bare Rh(111), Ti atom (in Cl2Ti; bonded to 2 Cl, and to 4 Rh of the surface) of the adsorbed product of the step TiCl3* → TiCl2* + Cl* (earlier: TiCl4 dissociates at its bond to Cl), coverage 1.01 per nm² / r2SCAN on r2SCAN+rVV10 geometries (remark: the product may have lower forms) / Ti Bader charge (ground state) 1.55 e / net Bader charge of the core-ionized titanium atom, core-hole charge included 1.22 e / adsorbate Bader electron gain in the core-hole state (overstates charge transfer) 1.24
bare (100) face of TiN, surface Ti atom (bonded to 5 N, and to Cl of the adsorbate; level with the adsorbate-free surface's top heavy atom; one of 2 alike) beside the adsorbed product of the step TiCl4 → TiCl3* + Cl*, adsorption density 0.86 nm⁻² / r2SCAN on r2SCAN+rVV10 geometries (remark: not fully relaxed in its magnetic state; the product may have lower forms) / Ti Bader charge (ground state) 1.82 e / net Bader charge of the core-ionized titanium atom, core-hole charge included 1.44 e / ground-state μ_spin(Ti) 0.00 μB / local spin magnetic moment on Ti in the core-hole state -0.20 μB
interstitially incorporated Ti in amorphous Si4O5N2, charge state 0, averaged over cells / r2SCAN (remark: a learned potential made the glass) / atoms-in-molecules charge of Ti in the pre-migration state 1.71 e / total magnetic moment in the initial state of migration 1 μB / first-neighbor distance of Ti at the starting point of the migration path 1.92 Å / network deformation energy of the glass in the initial configuration of the diffusion hop 7.33 eV
tetragonal SrTiO3 (I4/mcm), Cr on Ti's site, charge +2, atom: Ti with 6 O at 1.82 to 2.21 Å, 3.9 Å from the defect / r2SCAN (remark: metastable, as the same atoms form a lower defect) / net Bader charge on Ti in the ground state 2.27 e / shift in the QTAIM atomic charge of Ti from its value in the defect-free crystal -0.02 e
amorphous Al2O3 with 7.2 OH per nm², Ti atom (bonded to 4 O, and to O of the surface) of intact adsorbed Ti(OiPr)4, coverage 0.45 per nm² / r2SCAN on r2SCAN+rVV10 geometries (remark: one small patch, and a learned potential made the glass; the surface is metastable, as it has a lower form; a bond of the surface opens) / Ti Bader charge (ground state) 2.26 e
interstitially incorporated Ti in amorphous LaAlO3, charge state +4, averaged over cells / r2SCAN (remark: a learned potential made the glass) / atoms-in-molecules charge of Ti in the pre-migration state 2.29 e / total magnetic moment in the initial state of migration 0.0 μB / first-neighbor distance of Ti at the starting point of the migration path 1.81 Å / network deformation energy of the glass in the initial configuration of the diffusion hop 9.92 eV
anatase TiO2(001) hydroxylated to 4.7 terminal OH groups/nm², surface Ti atom (bonded to 6 O; 1.5 Å below the adsorbate-free surface's top heavy atom) beside intact adsorbed SiH2Cl2, adsorption density 0.78 nm⁻² / r2SCAN on r2SCAN+rVV10 geometries (remark: the real surface's full reconstruction is left out; partly dissociated, with a bond stretched by over 18%) / Ti Bader charge (ground state) 2.34 e / net Bader charge of the core-ionized titanium atom, core-hole charge included 2.14 e